First-principles data

Within HSE06, a missing oxygen atom adjacent to substitutional gallium on the hafnium site in ordered Hf0.5Zr0.5O2 (Pc) (polar orthorhombic phase, Hf and Zr in alternate (001) planes, charge +2, spin 1/2, on the O site with 2 Hf and 1 Zr at a mean 2.11 Å, about C1 symmetry, nucleus: O with 1 Ga at 1.93 Å and 2 Zr at 2.12 to 2.25 Å, 2.64 Å from the atom with the most spin) is found to have an a_iso(¹⁷O) of -7.46 MHz, a ¹⁷O dipolar hyperfine coupling T (A∥ = a_iso + 2T) of -7.08 MHz, a ¹⁷O quadrupole coupling constant of -2.85 MHz, an EFG asymmetry parameter η of 0.30, an atomic spin population (Voronoi partitioning) of 0.038 electrons and a s-projected spin magnetization within the atom's PAW sphere of 0.001 electrons.
Substitutional technetium on the magnesium site in B1 magnesium monoxide (charge +1, spin 1, about D4h symmetry, nucleus: O with 6 Mg at 2.07 to 2.12 Å, 4.69 Å from the atom with the most spin, mean of 16 alike) was studied in HSE06, where its a_iso(¹⁷O) equals -0.22 MHz, its ¹⁷O dipolar hyperfine coupling T (A∥ = a_iso + 2T) equals -0.15 MHz, its ¹⁷O quadrupole coupling constant equals -0.10 MHz and its atomic spin population (Voronoi partitioning) equals 0.001 electrons.
Within r2SCAN on HSE06 geometries, substitutional antimony on the yttrium site in bixbyite yttrium(III) oxide (charge +1, spin 1/2, on the Y site with 6 O at a mean 2.28 Å, about C3 symmetry, nucleus: O with 1 Sb at 2.12 Å and 3 Y at 2.32 to 2.40 Å, 2.12 Å from the atom with the most spin, mean of 3 alike) (remark: this charge is never the stable one; in a test radical the isotropic part was over 25% off the all-electron value) is found to have an a_iso(¹⁷O) of -53.3 MHz and a ¹⁷O dipolar hyperfine coupling T (A∥ = a_iso + 2T) of -12.0 MHz.
Within PBEsol on HSE06 geometries, rhodium in an interstitial position in monoclinic hafnium dioxide (P2_1/c) (charge +2, spin 1/2, about Ci symmetry, nucleus: O with 1 Rh at 2.01 Å and 3 Hf at 2.16 to 2.19 Å, 2.01 Å from the atom with the most spin, mean of 2 alike) is found to have an a_iso(¹⁷O) of -1.91 MHz, a ¹⁷O dipolar hyperfine coupling T (A∥ = a_iso + 2T) of -1.36 MHz, a ¹⁷O quadrupole coupling constant of -4.76 MHz and an atomic spin population (Voronoi partitioning) of 0.005 electrons.
Within r2SCAN on HSE06 geometries, substitutional titanium on the hafnium site adjacent to substitutional phosphorus on the silicon site in hafnium(IV) silicate (I4_1/amd) (charge 0, spin 1/2, about C2v symmetry, nucleus: O with 1 Si at 1.63 Å, 1 Ti at 2.10 Å and 1 Hf at 2.25 Å, 2.1 Å from the atom with the most spin, mean of 2 alike) (remark: in a test radical the isotropic part was over 25% off the all-electron value) is found to have an a_iso(¹⁷O) of 6.25 MHz and a ¹⁷O dipolar hyperfine coupling T (A∥ = a_iso + 2T) of -0.12 MHz.
Within r2SCAN on HSE06 geometries, Ta on Al's site in α-Al2O3 (R-3c) (charge 0, spin 1, about C3 symmetry, nucleus: O with 3 Al at 1.84 to 2.01 Å and 1 Ta at 2.11 Å, 2.11 Å from the atom with the most spin, mean of 3 alike) (remark: in a test radical the isotropic part was over 25% off the all-electron value) is found to have an a_iso(¹⁷O) of -3.94 MHz and a ¹⁷O dipolar hyperfine coupling T (A∥ = a_iso + 2T) of -1.39 MHz.
Within r2SCAN on HSE06 geometries, Tc on Zr's site in monoclinic ZrO2 (P21/c) (charge -3, spin 1, about C1 symmetry, nucleus: O with 3 Zr at 2.06 to 2.16 Å, 2.96 Å from the atom with the most spin) (remark: this charge is never the stable one; the ground state is unsure; in a test radical the isotropic part was over 25% off the all-electron value) is found to have an a_iso(¹⁷O) of -13.9 MHz and a ¹⁷O dipolar hyperfine coupling T (A∥ = a_iso + 2T) of -2.23 MHz.
Sodium in an interstitial position adjacent to substitutional hafnium on the silicon site in α-quartz silicon(IV) oxide (P3_221) (charge 0, spin 1/2, about C1 symmetry, nucleus: O with 1 Si at 1.59 Å, 1 Hf at 2.03 Å and 1 Na at 2.25 Å, 2.03 Å from the atom with the most spin) was studied in HSE06 (remark: this charge is never the stable one), where its a_iso(¹⁷O) equals -18.8 MHz, its ¹⁷O dipolar hyperfine coupling T (A∥ = a_iso + 2T) equals -3.64 MHz, its ¹⁷O quadrupole coupling constant equals -2.87 MHz, its EFG asymmetry parameter η equals 0.47, its atomic spin population (Voronoi partitioning) equals 0.067 electrons and its s-projected spin magnetization within the atom's PAW sphere equals 0.002 electrons.
Substitutional rhenium on the titanium site in tetragonal strontium titanium oxide (charge +2, spin 1/2, about C1 symmetry, nucleus: O with 1 Re at 1.85 Å, 1 Ti at 2.16 Å and 2 Sr at 2.71 to 2.75 Å, 1.85 Å from the atom with the most spin) was studied in r2SCAN on HSE06 geometries (remark: some of the distortion may be the host's own; in a test radical the isotropic part was over 25% off the all-electron value), where its a_iso(¹⁷O) equals 1.64 MHz and its ¹⁷O dipolar hyperfine coupling T (A∥ = a_iso + 2T) equals -1.65 MHz.
Al on La's site next to interstitial O in hexagonal La2O3 (P-3m1) (charge +1, spin 1/2, about C1 symmetry, nucleus: O with 1 O at 1.34 Å and 3 La at 2.57 to 3.18 Å, part of the defect and with the most spin) was studied in r2SCAN on HSE06 geometries (remark: in a test radical the isotropic part was over 25% off the all-electron value), where its a_iso(¹⁷O) equals -74.9 MHz and its ¹⁷O dipolar hyperfine coupling T (A∥ = a_iso + 2T) equals -91.8 MHz.
Within r2SCAN on HSE06 geometries, substitutional nitrogen on the oxygen site adjacent to substitutional nitrogen on the oxygen site in rutile germanium oxide (charge -1, spin 1/2, about C1 symmetry, nucleus: O with 3 Ge at 1.86 to 2.00 Å, 2.68 Å from the atom with the most spin) (remark: in a test radical the isotropic part was over 25% off the all-electron value) is found to have an a_iso(¹⁷O) of -3.18 MHz and a ¹⁷O dipolar hyperfine coupling T (A∥ = a_iso + 2T) of -2.86 MHz.
Substitutional yttrium on the zirconium site adjacent to substitutional phosphorus on the silicon site in zirconium(IV) silicate (I4_1/amd) (charge +1, spin 1/2, about Cs symmetry, nucleus: O with 1 Si at 1.69 Å, 1 Zr at 2.28 Å and 1 Y at 2.50 Å, with the most spin) was studied in r2SCAN on HSE06 geometries (remark: in a test radical the isotropic part was over 25% off the all-electron value), where its a_iso(¹⁷O) equals -54.8 MHz and its ¹⁷O dipolar hyperfine coupling T (A∥ = a_iso + 2T) equals -71.8 MHz.
Within HSE06, substitutional rhenium on the titanium site in rutile (titanium(IV) oxide) (charge 0, spin 3/2, about D2h symmetry, nucleus: O with 2 Ti at 1.95 Å and 1 Re at 2.00 Å, 2.0 Å from the atom with the most spin, mean of 4 alike) is found to have an a_iso(¹⁷O) of 0.39 MHz, a ¹⁷O dipolar hyperfine coupling T (A∥ = a_iso + 2T) of 2.35 MHz, an atomic spin population (Voronoi partitioning) of 0.095 electrons and a p-projected spin magnetization within the atom's PAW sphere of 0.036 electrons.
Within r2SCAN on HSE06 geometries, substitutional rhodium on the indium site in c-indium sesquioxide (charge +2, spin 1, on the In site with 6 O at a mean 2.18 Å, about Ci symmetry, nucleus: O with 4 In at 2.10 to 2.29 Å, 3.99 Å from the atom with the most spin, mean of 2 alike) (remark: in a test radical the isotropic part was over 25% off the all-electron value) is found to have an a_iso(¹⁷O) of -4.17 MHz and a ¹⁷O dipolar hyperfine coupling T (A∥ = a_iso + 2T) of -1.79 MHz.
Within PBEsol on HSE06 geometries, substitutional mercury on the gallium site in beta-gallia (charge 0, spin 1/2, on the Ga site with 6 O at a mean 2.00 Å, about C1 symmetry, nucleus: O with 3 Ga at 1.87 to 2.10 Å and 1 Hg at 2.23 Å, 2.23 Å from the atom with the most spin) is found to have an a_iso(¹⁷O) of -28.7 MHz, a ¹⁷O dipolar hyperfine coupling T (A∥ = a_iso + 2T) of -21.8 MHz, a ¹⁷O quadrupole coupling constant of -2.28 MHz and an atomic spin population (Voronoi partitioning) of 0.135 electrons.
Substitutional zirconium on the aluminum site adjacent to substitutional oxygen on the nitrogen site in wurtzite aluminium nitride (charge 0, spin 1, about Cs symmetry, nucleus: O with 3 Al at 1.82 to 1.97 Å and 1 Zr at 2.21 Å, part of the defect, 2.21 Å from the atom with the most spin) was studied in r2SCAN on HSE06 geometries (remark: the ground state is unsure; in a test radical the isotropic part was over 25% off the all-electron value), where its a_iso(¹⁷O) equals -24.6 MHz and its ¹⁷O dipolar hyperfine coupling T (A∥ = a_iso + 2T) equals -3.79 MHz.